crystal; case; functional; remark; result
O vacancy holding one H in amorphous In-Ge oxide (In:Ge = 5:1); mean over sites; HSE06 hybrid DFT; "a learned potential made the glass; not checked against measurements; leaves out levels buried in the valence band, so may be too shallow; some of its traps are shallow in r2SCAN, and may ionise in a larger cell"; ε_def − E_CBM (occupied Kohn-Sham level), q = -1 -0.64 eV
interstitial H in amorphous SnO2; mean over sites; HSE06 hybrid DFT; "a learned potential made the glass; not checked against measurements; leaves out levels buried in the valence band, so may be too shallow; some of its traps are shallow in r2SCAN, and may ionise in a larger cell"; KS defect level (filled) relative to CBM, q = -1, hydroxyl configuration beside two trapped electrons -0.92 eV
an O vacancy holding one H in amorphous In-Ta oxide (In:Ta = 5:1); mean over sites; DD-PBE0; "a learned potential made the glass; not checked against measurements; leaves out levels buried in the valence band, so may be too shallow"; ε_def − E_CBM (occupied Kohn-Sham level), q = -1 -1.84 eV